DFT results

Th$_4$NaSe$_5$ (001) surface in I4/mmm by DFT-r2SCAN => adsorption energy of H by r2SCAN -0.28 eV, adsorption energy of CO by r2SCAN -1.48 eV, adsorption energy of H less that of CO by r2SCAN 1.20 eV
Heusler SnMnNi$_2$ (110) surface by DFT-r2SCAN => adsorption energy of H by r2SCAN -0.669 eV, adsorption energy of CO by r2SCAN -1.64 eV, adsorption energy of H less that of CO by r2SCAN 0.97 eV
D03 GaFe$_3$ (110) surface by DFT-r2SCAN => adsorption energy of H by r2SCAN -0.80 eV, adsorption energy of S by r2SCAN -2.58 eV, adsorption energy of H less that of S by r2SCAN 1.78 eV
HfScSb (001) surface in I4/mmm, slab: large by DFT-r2SCAN => adsorption energy of H by r2SCAN -0.14 eV
L12 Cu$_3$Pt (111) surface by DFT-r2SCAN => adsorption energy of H by r2SCAN -0.48 eV, adsorption energy of CO by r2SCAN -1.776 eV, adsorption energy of H less that of CO by r2SCAN 1.29 eV
Sr2Ru3O8 in C2/m, (111) surface by DFT-r2SCAN => adsorption energy of H by r2SCAN -0.90 eV, adsorption energy of CH3 by r2SCAN 0.30 eV, adsorption energy of H less that of CH3 by r2SCAN -1.19 eV
Mg6Cu16Si7 in Fm-3m by DFT-r2SCAN (remark: −0.60 eV on another face) => adsorption energy of H by r2SCAN -0.36 eV
TaSiAs (001) surface in P4/nmm by DFT-r2SCAN => adsorption energy of H by r2SCAN -0.09 eV, adsorption energy of OH by r2SCAN 0.334 eV, adsorption energy of H less that of OH by r2SCAN -0.43 eV
Ga$_{12}$NiCe$_2$ (001) surface in P4/nbm by DFT-r2SCAN => adsorption energy of H by r2SCAN -0.47 eV, adsorption energy of N by r2SCAN -0.43 eV, adsorption energy of H less that of N by r2SCAN -0.04 eV
BaMn2O3 in Immm, (010) surface by DFT-r2SCAN => adsorption energy of H by r2SCAN 0.553 eV, adsorption energy of CO by r2SCAN -0.35 eV, adsorption energy of H less that of CO by r2SCAN 0.91 eV
Pd$_2$NaH$_2$ (001) surface in I4/mmm by DFT-r2SCAN => adsorption energy of H by r2SCAN -0.05 eV, adsorption energy of CO by r2SCAN -1.354 eV, adsorption energy of H less that of CO by r2SCAN 1.30 eV
Nb$_3$ZrC$_4$ (01-18) surface in R-3m by DFT-r2SCAN => adsorption energy of H by r2SCAN -0.07 eV, adsorption energy of N by r2SCAN -0.13 eV, adsorption energy of H less that of N by r2SCAN 0.06 eV
IrCa$_4$O$_6$ (11-20) surface in R-3c by DFT-r2SCAN => adsorption energy of H by r2SCAN -0.863 eV, adsorption energy of CO by r2SCAN -2.32 eV, adsorption energy of H less that of CO by r2SCAN 1.46 eV
PtIr (0001) surface in R-3m by DFT-r2SCAN => adsorption energy of H by r2SCAN -0.39 eV, adsorption energy of OOH by r2SCAN 3.936 eV, adsorption energy of H less that of OOH by r2SCAN -4.33 eV
ZrMoN in P4/nmm, (110) surface, slab: large by DFT-r2SCAN => adsorption energy of H by r2SCAN -0.956 eV
AgCu2AsTe4 in I-42m, (102) surface plane, slab: large by DFT-r2SCAN => adsorption energy of H by r2SCAN -0.13 eV, adsorption energy of Cl by r2SCAN -0.20 eV, adsorption energy of H less that of Cl by r2SCAN 0.07 eV
Zn$_3$Ni$_4$Mn (01-18) surface in R-3m by DFT-r2SCAN => adsorption energy of H by r2SCAN -0.80 eV, adsorption energy of CO by r2SCAN -1.97 eV, adsorption energy of H less that of CO by r2SCAN 1.17 eV
Ba6Pd in Pnma, (010) surface by DFT-r2SCAN => adsorption energy of H by r2SCAN -0.87 eV, adsorption energy of O by r2SCAN -2.98 eV, adsorption energy of H less that of O by r2SCAN 2.11 eV
TaScC (0001) surface in P-3m1, slab: large by DFT-r2SCAN => adsorption energy of H by r2SCAN -1.521 eV
Cu$_5$Si (pentacopper silicide) in P-62m by DFT-r2SCAN => adsorption energy of H by r2SCAN -0.50 eV, adsorption energy of CH3 by r2SCAN 0.65 eV
Hf$_3$Se$_2$ (001) surface in I4/mmm by DFT-r2SCAN => adsorption energy of H by r2SCAN 0.64 eV
FePrSi$_2$ (010) surface in Cmcm by DFT-r2SCAN => adsorption energy of H by r2SCAN -0.39 eV, adsorption energy of N by r2SCAN -0.68 eV, adsorption energy of H less that of N by r2SCAN 0.29 eV
AlZr$_2$Si (001) surface in Amm2 by DFT-r2SCAN => adsorption energy of H by r2SCAN -0.705 eV
Cu5Sn2Te7 in C2 by DFT-r2SCAN => adsorption energy of H by r2SCAN -0.12 eV, adsorption energy of S by r2SCAN 0.23 eV, adsorption energy of H less that of S by r2SCAN -0.34 eV